Simulation summary

Q: What does r2SCAN+rVV10 give for rhombohedral NiS (11-20) on top of bcc Ra (100)?
A: The ideal work of separation is 2.85 J/m^2 and the shortest interatomic distance across the interface is 2.95 Å.

Task: estimate the r2SCAN+rVV10 result for TiSi2 (010) (Cmcm) on top of cubic HfO2 (110), fit 2 (remark: this method failed a lab check: work of separation).
Answer: ideal work of separation 2.65 J/m^2

Task: estimate the r2SCAN+rVV10 result for orthorhombic InGaN2 (100) [wurtzite (11-20)] on top of tetragonal AlGaAs2 (001) [zincblende (100)].
Answer: ideal work of separation 1.74 J/m^2, shortest interatomic distance across the interface 1.91 Å and interfacial dipole shift -0.184 eV

Q: What does r2SCAN+rVV10 give for cubic Mg2Ge (111) on top of orthorhombic InSbS3 (001)?
A: The ideal work of separation is 0.481 J/m^2, the shortest interatomic distance across the interface is 2.48 Å and the interfacial dipole shift is -1.22 eV.

Q: What does r2SCAN+rVV10 give for cubic Ca3SnO (110) on top of cubic BeS (110)?
A: The ideal work of separation is 0.564 J/m^2, the shortest interatomic distance across the interface is 2.86 Å and the interfacial dipole shift is -1.21 eV.

Q: What does r2SCAN+rVV10 give for L12 ScRh3 (100) on top of rhombohedral Ba3Nb2O8 (01-12) (remark: this method failed a lab check: work of separation)?
A: The ideal work of separation is 1.19 J/m^2.

Q: What does r2SCAN+rVV10 give for cubic Ca3SnO (100) on top of P-AuBr (001)?
A: The ideal work of separation is 1.75 J/m^2, the shortest interatomic distance across the interface is 2.80 Å and the interfacial dipole shift is -3.68 eV.

Task: estimate the r2SCAN+rVV10 result for cubic HfN (100) on top of tetragonal TiAlN2 (001) [rock salt (100)].
Answer: ideal work of separation 1.61 J/m^2, shortest interatomic distance across the interface 2.18 Å and contact potential difference 0.570 eV

Q: What does r2SCAN+rVV10 give for R-3m KLaTe2(01-12) on P21 Te2O5(10-1), fit 4?
A: The ideal work of separation is 1.60 J/m^2, the shortest interatomic distance across the interface is 2.18 Å and the interfacial dipole shift is -0.971 eV.

Task: estimate the r2SCAN+rVV10 result for tetragonal Pb2ZrTiO6 (110) [perovskite (100)] on top of monoclinic As2Se3 (010).
Answer: ideal work of separation 0.447 J/m^2, shortest interatomic distance across the interface 2.83 Å and interfacial dipole shift 0.341 eV

Task: estimate the r2SCAN+rVV10 result for monoclinic ZnV2O6 (10-1) on top of cubic CaF2 (110).
Answer: ideal work of separation 0.625 J/m^2, shortest interatomic distance across the interface 1.91 Å and interfacial dipole shift 1.78 eV

Q: What does r2SCAN+rVV10 give for AuCu3-type TmIn3 (100) on top of hexagonal GdInO3 (10-10) (remark: this method failed a lab check: work of separation)?
A: The ideal work of separation is 2.32 J/m^2.

Task: estimate the r2SCAN+rVV10 result for Fm-3m ThSe(100) on I-42d AgInSe2(101) (remark: this method failed a lab check: work of separation).
Answer: ideal work of separation 1.14 J/m^2

Q: What does r2SCAN+rVV10 give for rhombohedral ScBO3 (10-11) on top of orthorhombic Si2N2O (110)?
A: The ideal work of separation is 1.77 J/m^2, the shortest interatomic distance across the interface is 1.62 Å and the interfacial dipole shift is -1.37 eV.

Q: What does r2SCAN+rVV10 give for trigonal MgI2 (0001) on top of tetragonal BaMoO4 (101), fit 2?
A: The ideal work of separation is 0.227 J/m^2, the shortest interatomic distance across the interface is 3.36 Å and the interfacial dipole shift is 0.229 eV.

Task: estimate the r2SCAN+rVV10 result for hexagonal ZrB2 (10-11) on top of rhombohedral BaTiF6 (01-12) (remark: this method failed a lab check: work of separation).
Answer: ideal work of separation 0.714 J/m^2

Q: What does r2SCAN+rVV10 give for X1-La2SiO5 (010) on top of orthorhombic PtF4 (010)?
A: The ideal work of separation is 1.08 J/m^2, the shortest interatomic distance across the interface is 1.95 Å and the interfacial dipole shift is -4.12 eV.

Task: estimate the r2SCAN+rVV10 result for orthorhombic ZrPtGe (001) on top of tetragonal YSi2 (001), fit 2.
Answer: ideal work of separation 3.49 J/m^2, shortest interatomic distance across the interface 2.31 Å and contact potential difference 0.240 eV

Task: estimate the r2SCAN+rVV10 result for tetragonal InGaSb2 (001) [zincblende (100)] on top of cubic BaSnO3 (100).
Answer: ideal work of separation 1.22 J/m^2, shortest interatomic distance across the interface 1.91 Å and interfacial dipole shift 0.739 eV

Q: What does r2SCAN+rVV10 give for cubic TiN (100) on top of CsCl-type TlCl (110) (remark: this method failed a lab check: work of separation)?
A: The ideal work of separation is 0.683 J/m^2.

Task: estimate the r2SCAN+rVV10 result for trigonal SnS2 (0001) on top of rhombohedral Sb2Te3 (0001).
Answer: ideal work of separation 0.231 J/m^2, shortest interatomic distance across the interface 3.58 Å and interfacial dipole shift 0.469 eV

Task: estimate the r2SCAN+rVV10 result for P-3m1 BaMg2Bi2(0001) on R3m MoS2(0001).
Answer: ideal work of separation 0.457 J/m^2, shortest interatomic distance across the interface 2.75 Å and interfacial dipole shift -0.553 eV

Q: What does r2SCAN+rVV10 give for I4/mmm HfH2(101) on I-42d AgAlTe2(101), fit 2 (remark: this method failed a lab check: work of separation)?
A: The ideal work of separation is 1.06 J/m^2.

Q: What does r2SCAN+rVV10 give for fcc Pd (100) on top of cubic BaS (100) (remark: this method failed a lab check: work of separation)?
A: The ideal work of separation is 1.51 J/m^2.

Task: estimate the r2SCAN+rVV10 result for F-43m AlSb(111)A on P-3c1 Mg4Nb2O9(0001), fit 2.
Answer: ideal work of separation 1.12 J/m^2, shortest interatomic distance across the interface 1.89 Å and interfacial dipole shift 2.02 eV

Task: estimate the r2SCAN+rVV10 result for rhombohedral B6As (10-11) on top of cubic CdS (110).
Answer: ideal work of separation 1.51 J/m^2, shortest interatomic distance across the interface 1.95 Å and interfacial dipole shift 1.02 eV

Task: estimate the r2SCAN+rVV10 result for Fm-3m Ag(100) on Fm-3m AgCl(100) (remark: this method failed a lab check: work of separation).
Answer: ideal work of separation 1.05 J/m^2

Q: What does r2SCAN+rVV10 give for monoclinic Nb2Se (001) on top of hexagonal Ru (10-10)?
A: The ideal work of separation is 2.91 J/m^2, the shortest interatomic distance across the interface is 2.40 Å and the contact potential difference is -1.27 eV.

Task: estimate the r2SCAN+rVV10 result for cubic LuMg (100) on top of λ-LaBO3 (100), fit 2 (remark: this method failed a lab check: work of separation).
Answer: ideal work of separation 1.79 J/m^2

Task: estimate the r2SCAN+rVV10 result for cubic LaSe (100) on top of tetragonal CdZnTe2 (100) [zincblende (110)] (remark: this method failed a lab check: work of separation).
Answer: ideal work of separation 0.812 J/m^2

Task: estimate the r2SCAN+rVV10 result for tetragonal Ni3P (100) on top of tetragonal Ba3TiS5 (001) (remark: this method failed a lab check: work of separation).
Answer: ideal work of separation 1.27 J/m^2

Task: estimate the r2SCAN+rVV10 result for P4/mbm Nb3Si2(111) on Fm-3m LaN(100) (remark: this method failed a lab check: work of separation).
Answer: ideal work of separation 1.86 J/m^2